Computed values

Compound  Symmetry  Case  Theory  ¹H HFC Axx (principal value of smallest magnitude) [MHz]  ¹H A-tensor principal component of second-largest magnitude [MHz]  Largest-magnitude eigenvalue of A(¹H) [MHz]
zinc-blende GaAs  F-43m  Ga on the As site paired with a H interstitial, charge 0, spin 1/2, about Cs symmetry, nucleus: H with 2 Ga at 1.66 to 1.69 Å, part of the defect, 1.69 Å from the atom with the most spin  HSE06  -0.75  -10.4  -14.6